Simulation summary

w-Al₀.₈₃Sc₀.₁₇N:La with La at 2.08% of cation sites (zero stress, single Al₃₉Sc₈LaN₄₈ SQS, homogeneous polarization switching via the nonpolar h-BN-like phase) was studied in r2SCAN+rVV10, where its cell volume per cation at the saddle point equals 21.17 Å^3, its axial ratio c/a at the transition state equals 1.281 and its calculated energy gap (at the transition state) equals 2.6 eV.

w-GaN:Sc with Sc at 25% of cation sites ((0001) layer biaxially strained by +1%, one Ga₃₆Sc₁₂N₄₈ quasirandom cell, no configurational averaging) was studied in r2SCAN+rVV10, where its V per cation equals 24.25 Å^3, its axial ratio c/a equals 1.559, its mean u parameter equals 0.3876 and its average in-plane stress (positive = tensile, negative = compressive) equals 3.2 GPa.

the polar Pca2₁ phase of Hf₀.₅Zr₀.₅O₂ with 6.25 cat.% La and compensating vacancies on 1.56% of O sites (0% biaxial strain relative to the polar phase's (111) plane, lowest-energy orientation for this phase, one Hf₁₅Zr₁₅La₂O₆₃ SQS cell) was studied in r2SCAN+rVV10, where its V per cation equals 34.19 Å^3 and its average in-plane stress (positive = tensile, negative = compressive) equals 0.2 GPa.

polar orthorhombic (Pca21) ZrO2 with Gd on 6.25% of the cation sites, Ga on 6.25% of the cation sites and compensating vacancies on 3.12% of the O sites (stress-free, one quasi-random Zr28Gd2Ga2O62 cell) was studied in r2SCAN+rVV10, where its V per cation equals 34.22 Å^3 and its mean anion polar displacement (fluorite reference) equals 0.240 Å.

Within r2SCAN+rVV10, (Ca, Zr)-codoped w-GaN with Ca on 25% and Zr on 25% of cation sites (cell relaxed to zero stress, single Ga₂₄Ca₁₂Zr₁₂N₄₈ SQS, lowest-energy polarization inversion path found with no imposed uniformity, 48 f.u.) is found to have a cell volume per cation at the saddle point of 27.36 Å^3, an axial ratio c/a at the transition state of 1.457 and a calculated energy gap (at the transition state) of 1.7 eV.

Within r2SCAN+rVV10, rock-salt AlN co-doped with 12.5 at.% Mg and 12.5 at.% Sn (cation basis) (zero pressure, one Al₃₆Mg₆Sn₆N₄₈ SQS) is found to have a V per cation of 17.88 Å^3.

cation-codoped polar orthorhombic Hf₀.₅Zr₀.₅O₂ containing In (6.25% of cation sites) and Ta (6.25% of cation sites) (no applied stress, one quasirandom Hf₁₄Zr₁₄In₂Ta₂O₆₄ supercell, single-domain homogeneous reversal, Pbcm-mediated, O crossing from one side of the cation planes to the other) was studied in r2SCAN+rVV10, where its cell volume per cation at the saddle point equals 32.65 Å^3 and its calculated energy gap (at the transition state) equals 4.2 eV.

monoclinic (P21/c) ZrO2 with Ba on 3.12% of the cation sites and compensating vacancies on 1.56% of the O sites (clamped to the polar phase's (111) plane at +3% biaxial strain, in its own lowest orientation, one quasi-random Zr31BaO63 cell) was studied in r2SCAN+rVV10, where its V per cation equals 34.70 Å^3 and its average in-plane stress (positive = tensile, negative = compressive) equals 0.8 GPa.

polar Pca2₁ HfO₂ with anion-site N at 3.12% and charge-compensating O vacancies at 1.56% of the O sites (Pbcm-mediated uniform switching, O displaced through the metal planes, Hf₃₂O₆₁N₂ supercell, no external stress) was studied in r2SCAN+rVV10, where its cell volume per cation at the saddle point equals 32.59 Å^3 and its calculated energy gap (at the transition state) equals 3.2 eV.

the polar Pca2₁ phase of Hf₀.₅Zr₀.₅O₂ with 6.25 cat.% Y and compensating vacancies on 1.56% of O sites (-2% biaxial strain relative to the polar phase's (001) plane, lowest-energy orientation for this phase, one Hf₁₅Zr₁₅Y₂O₆₃ SQS cell) was studied in r2SCAN+rVV10, where its V per cation equals 33.75 Å^3 and its average in-plane stress (positive = tensile, negative = compressive) equals -1.2 GPa.

the polar Pca2₁ phase of ZrO₂ with 9.38 cat.% Zn and compensating vacancies on 4.69% of O sites (zero pressure, one Zr₂₉Zn₃O₆₁ SQS) was studied in r2SCAN+rVV10, where its V per cation equals 33.81 Å^3 and its mean anion polar displacement (fluorite reference) equals 0.250 Å.

Within r2SCAN+rVV10, (Sr, Ti)-codoped w-GaN with Sr on 8.33% and Ti on 8.33% of cation sites (cell relaxed to zero stress, single Ga₄₀Sr₄Ti₄N₄₈ SQS, lowest-energy polarization inversion path found with no imposed uniformity, 48 f.u.) is found to have a cell volume per cation at the saddle point of 24.39 Å^3, an axial ratio c/a at the transition state of 1.610 and a calculated energy gap (at the transition state) of 1.7 eV.

Within r2SCAN+rVV10, P42/nmc-phase ZrO₂ with 12.5% Gd and 6.25% Ge cation substitution, compensated by vacancies on 3.12% of the O sites (zero pressure, one Zr₂₆Gd₄Ge₂O₆₂ SQS) is found to have a V per cation of 34.03 Å^3.

wurtzite AlN with Ca on 16.7% of the cation sites and Zr on 16.7% of the cation sites ((0001) film at +3% biaxial strain, one quasi-random Al32Ca8Zr8N48 cell) was studied in r2SCAN+rVV10, where its V per cation equals 24.98 Å^3, its axial ratio c/a equals 1.461, its mean u parameter equals 0.4050 and its average in-plane stress (positive = tensile, negative = compressive) equals 7.6 GPa.

Within r2SCAN+rVV10, w-GaN:Sc with Sc at 33.3% of cation sites ((0001) film biaxially strained by -1%, one Ga₃₂Sc₁₆N₄₈ SQS, P reversal in 48 f.u., lowest path found, path unconstrained) is found to have a cell volume per cation at the saddle point of 24.67 Å^3, an axial ratio c/a at the transition state of 1.635 and a calculated energy gap (at the transition state) of 2.6 eV.

polar orthorhombic (Pca21) Hf0.5Zr0.5O2 with Ti on 6.25% of the cation sites ((111) film at +2% biaxial strain, one quasi-random Hf15Zr15Ti2O64 cell, uniform polarization reversal through the tetragonal structure) was studied in r2SCAN+rVV10, where its cell volume per cation at the saddle point equals 33.80 Å^3 and its calculated energy gap (at the transition state) equals 3.5 eV.